Computed values

Within rev-vdW-DF2, Cd2SeTe [P4/nmm] is found to have an energy of formation of -0.36 eV per atom.